An O atom (bonded to 4 In; 2.25 Å from the defect) at an O vacancy (charge 0; the missing O was bonded to 3 In; nearest metals In at 1.6 Å, In at 1.7 Å, In at 2.0 Å and In at 3.8 Å) in amorphous In-Zn oxide (In:Zn = 5:1) was studied in r²SCAN (remark: not checked against measurements; a learned potential made the glass; with the core hole its sign may differ), where its ΔE_B(O 1s, initial state) with respect to the pristine-film O average equals 0.41 eV and its initial-state ΔBE(O 1s) vs. the same atom without the defect equals 0.47 eV. Within r²SCAN, an O atom (of a hydroxyl; neighbours Zn at 2.02 Å (which has 5 O), In at 2.17 Å (5 O), In at 2.54 Å (6 O); H at 1.007 Å; 1.01 Å from the defect) at interstitial H (charge -1; as a hydroxyl; nearest metals Zn at 2.3 Å, In at 2.6 Å, Ga at 2.8 Å, In at 2.9 Å and Zn at 3.0 Å) in amorphous mixed oxide of indium, gallium and zinc in the atomic proportions 5:1:3 (remark: such values missed their lab check; a learned potential made the glass; it may ionize in a larger cell; metals trap two of the electrons, and in HSE06 such forms are almost never as stable as charge +1) is found to have a ¹⁷O C_Q of -3.83 MHz and a quadrupole asymmetry parameter η of 0.41. Within r2SCAN + harmonic transition-state theory, Ar migration by the interstitial mechanism in CoAl (Pm-3m) (remark: not checked against measurements; run without spin, though r2SCAN would give the crystal moments; the small cell strains the interstitial, raising its energy; the small cell strains the saddle, raising its energy; most of the impurity would be trapped at vacancies, so a measured diffusivity would be lower) is found to have a common logarithm of the diffusion constant in m² s⁻¹ at 100 °C of -10.5, a common logarithm of the diffusion constant in m² s⁻¹ at 400 °C of -9.0, a common logarithm of the diffusion constant in m² s⁻¹ at 800 °C of -8.3, an activation energy for diffusion from the Arrhenius slope at 400 °C of 0.25 eV and a base-10 logarithm of the Arrhenius prefactor for diffusion in m²/s at 400 °C of -7.1. Within a mean-field microkinetic model on rev-vdW-DF2 (worse than guessing on published processes), thermal ALD of ZrAl3 on Al-terminated D023-ZrAl3(110) from Zr(CH3O)(MeCp)2(CH3), then Al(N(CH3)2)3, then H2 (doses: 10 Pa for 2 s then 100 Pa for 10 s then 100 Pa for 10 s, with 5 s purges) (remark: this model missed its lab check; the model has no sink for the precursor's carbon, so any that stays limits growth; saturation is unsure, as dense layers rebuild the surface; no growth of ZrAl3, with solid AlN favoured; that may be false, as this functional puts deposition too far uphill) is found to have a net growth per cycle (GPC) of Al at 200 °C of 0.00 atoms/nm² and a net growth per cycle (GPC) of Zr at 200 °C of 0.00 atoms/nm².